First-principles data

[PBEsol on r²SCAN+rVV10 geometries] short-circuited W(110)/Hf0.5Zr0.5O2(001)/W(110) capacitor with a polar Pca2_1 film, 8 cation planes thick, ordered alloy, bcc W strained to fit the film, abrupt single-domain model, polarization counted from cubic fluorite, with 1/2 O added and 1/2 H added for each outermost cation at its top interface (remark: not checked against measurements; such voltages were far off in lab checks, mostly with the wrong sign): built-in voltage (top electron barrier minus bottom, at zero displacement field) = -0.05 V
[TASK on r²SCAN+rVV10 geometries] a shorted capacitor of polar (Pca21) Hf0.5Zr0.5O2 (111) between Ru(0001) electrodes, 6 cation planes thick, ordered alloy, hcp Ru strained to fit the film, abrupt single-domain model, polarization counted from cubic fluorite, with Ta in place of all the outermost cations and 1/2 O added for each outermost cation at its top interface (remark: not checked against measurements; such voltages were far off in lab checks, mostly with the wrong sign): built-in voltage (top electron barrier minus bottom, at zero displacement field) = -0.71 V